Calculated properties

zinc blende InP, (Si(In)–C(P)) defect complex, charge 0, C3v symmetry; r²SCAN (remark: further local modes may be missing); defect bond length d_Si-C from a single-k-point calculation in the 64-site supercell 1.895 angstrom; total magnetic moment (spin contribution) 0 μ_B